Simulation summary

Q: What does DFT-r2SCAN give for a dilute Al impurity in ordered Zr0.125Ti0.875N [Fm-3m, no. 225] (remark: it replaces Zr)?
A: The heat of solution at saturation is 0.54 eV and the change of volume is -7.4 Å³ per solute atom.

Q: What does r2SCAN+U give for Rb2NaMnO4(010) surface [P2_1/m, no. 11] (O termination above Rb2NaMnO2)?
A: The filled surface states above valence top is 0.41 eV and the tensile surface stress averaged over directions is -0.1 N/m.

Q: What does DFT-HSE06 give for Li vacancy in Li3BO3 [P21/c] (site 4e at 0.22 0.02 0.89) (remark: further charges may be stable)?
A: The transition level above valence band (0/-1) is 0.69 eV and the transition level below conduction band (0/-1) is 6.58 eV.

Task: estimate the DFT-r2SCAN result for SrIr2As2(101) surface [I4/mmm, no. 139] (As termination above Ir).
Answer: surface energy 0.82 J/m²

Task: estimate the DFT-r2SCAN result for a random substitutional alloy of Ge0.262Sn0.738O2 [P4_2/mnm, no. 136].
Answer: formation energy -1.82 eV per atom

Q: What does DFT-r2SCAN give for Ba6PdAg(10-11) surface [P-31c, no. 163] (Ba termination above Ba and Ag)?
A: The work function is 2.32 eV.

Task: estimate the r2SCAN with HSE06 band edges result for Na on Er's site in NaErO2 [C2/c] (site 4e at 0 0.31 0.25) (remark: further charges may be stable; 4f levels left out).
Answer: transition level above valence band (-1/-2) 1.60 eV and transition level below conduction band (-1/-2) 4.27 eV

Q: What does r2SCAN with HSE06 band edges give for Na-site Nd in Rb2NaHoF6 [I4/m, no. 87] (at the allowed chemical potentials that minimize its formation energy)?
A: The formation energy with Fermi level at valence band top (charge +2) is -12.65 eV, the formation energy with Fermi level at valence band top (charge +1) is -5.45 eV, the formation energy with Fermi level at valence band top (charge 0) is 2.50 eV, the formation energy with Fermi level at valence band top (charge -1) is 10.74 eV and the formation energy with Fermi level at valence band top (charge -2) is 19.95 eV.

Q: What does DFT-r2SCAN give for a dilute Si impurity in B33 TiNi [Cmcm, no. 63] (remark: it replaces Ni)?
A: The heat of solution at saturation is 0.88 eV and the change of volume is 3.0 Å³ per solute atom.

Task: estimate the DFT-r2SCAN result for a random substitutional alloy of ZnAlGaO4 [Fd-3m, no. 227].
Answer: formation energy -2.45 eV per atom

Q: What does r2SCAN+rVV10 give for RuBr2F [Immm, no. 71]?
A: The formation energy is -0.86 eV per atom.

Q: What does DFT-HSE06 give for the complex formed by P-site O and a P vacancy in ZB InP (remark: the host may rearrange around O_P–v_P(0))?
A: The binding energy (positive if they attract) (Fermi level at the conduction band's bottom) is 0.70 eV and the binding energy (positive if they attract) (between neutral defects) is 1.10 eV.